## francium rubidium silver antimonide (FrRb₂Ag₃Sb₂) (space group #166)
MS0 results
energy of formation: -0.4 eV/atom

## intermetallic Ta₂NiAl₃ (space group #166)
PET-OMat-S (machine-learned potential) results
energy of formation: -0.5 eV/atom

## CdGa₂SiO₆ (space group #146)
PBEsol results
energy of formation: -2.0 eV/atom

## KBiSTe (space group R3m)
vdW-DF3-opt2 results
remark: doubtful: it includes the strain energy of another functional's geometry
energy of formation: -0.8 eV/atom

## La₃AsO₆ (space group #148)
PBEsol results
energy of formation: -2.8 eV/atom

## silver cadmium lead sulfide (Ag₂CdPbS₄) (space group #121)
LDA results
energy of formation: -0.3 eV/atom

## Y2In3Ga3P8 (space group P3m1)
PBEsol results
energy of formation: -0.4 eV/atom

## calcium palladium selenide (Ca₂PdSe) (space group #166)
MACE-MPA-0 (machine-learned potential) results
energy of formation: -1.2 eV/atom

## mercury beryllium selenide (HgBe₃Se₄) (space group #215)
HSE06 results
energy of formation: -0.7 eV/atom

## calcium disulfide (CaS₂) (space group #63)
RPA@r2SCAN results
energy of formation: -1.5 eV/atom

## intermetallic Cu₄ZnAl (space group #12)
HSE06 results
energy of formation: -0.1 eV/atom

## ordered BaS₀.₂Se₀.₈ (space group #71)
HSE06 results
remark: doubtful: it includes the strain energy of another functional's geometry
energy of formation: -2.3 eV/atom

## Zn₂Cd₃S₂Te₃ (space group #44)
PBEsol+D3 results
energy of formation: -0.4 eV/atom

## Cu2CdGeTeSSe2 (space group Cm)
PET-MAD-S 1.6 (machine-learned potential) results
energy of formation: -0.4 eV/atom

## lanthanum silver tin germanide (LaAg₂SnGe) (space group #107)
r2SCAN results
energy of formation: -0.5 eV/atom

## Ga₅N₃P₂ (space group #160)
r2SCAN results
energy of formation: -0.3 eV/atom

## cobalt indium oxide (CoInO₄) (space group #14)
PBEsol results
energy of formation: -1.0 eV/atom

## yttrium zinc indium oxide (YZn₃InO₆) (space group #160)
PBEsol results
energy of formation: -1.8 eV/atom

## potassium silver cadmium sulfide (KAgCdS₂) (space group #13)
LDA results
remark: doubtful: it includes the strain energy of another functional's geometry
energy of formation: -0.7 eV/atom

## titanium nickel silicide (TiNiSi) (space group #129)
HSE06 results
remark: doubtful: it includes the strain energy of another functional's geometry
energy of formation: -0.8 eV/atom

## lanthanum indate (LaInO₃) (space group #194)
HSE06 results
energy of formation: -2.6 eV/atom

## ordered Mg₀.₅Zn₀.₅O (space group #115)
LDA results
energy of formation: -2.3 eV/atom

## intermetallic La₂NiZn (space group #225)
BLYP results
energy of formation: -0.3 eV/atom

## titanium gallium germanide (Ti₄GaGe) (space group #187)
HSE06 results
energy of formation: -0.5 eV/atom